Computed values

## tungsten (110) surface with an ordered (2×1) oxygen adlayer in three-fold hollows at half-monolayer coverage, MoO2Cl2 adsorbed on a full inhibitor layer of (dimethylamino)trimethylsilane (bound by SiMe3(NMe2) → SiC3H9* + C2H6N*; 1.2 per nm²), less one molecule per cell,, simulation cell cross-section 1.70 nm²
r2SCAN+rVV10 results
remark: not checked against measurements
ΔE$_{ads}$ for the molecularly adsorbed state (negative = stable): -2.38 eV

## bare (100) face of TiN, MoCl5 adsorbed on a full inhibitor layer of octylphosphonic acid (bound by OctPO3H2 → PC8H18O3* + ½ H2; 5.0 per nm²), less one molecule per cell,, simulation cell cross-section 1.78 nm²
r2SCAN+rVV10 results
remark: not checked against measurements; the adsorbed precursor is ionized, so this holds only at about one per cell
ΔE$_{ads}$ for the molecularly adsorbed state (negative = stable): -1.58 eV

## amorphous HfO2 with 6.7 OH per nm², (cyclopentadienyl)tris(dimethylamido)zirconium adsorbed on a full inhibitor layer of aniline (bound by aniline + OH* → C6H6N* + H2O; 4.2 per nm²), less one molecule per cell,, 1.19 nm² cell
optB88-vdW//r2SCAN+rVV10 results
remark: not checked against measurements; one patch of a glass that a learned potential made
ΔE$_{ads}$ for the molecularly adsorbed state (negative = stable): -1.03 eV